First-principles data

Calculations on IrTa7Nb7ReO40 (space group P1, triclinic) with r2SCANh yield a heat of formation of -2.73 eV/atom.
Calculations on Sc6GeC2Se3 (space group C2/m, monoclinic) with DFT-r2SCAN yield a magnetic moment per atom of 0.00 μB/atom.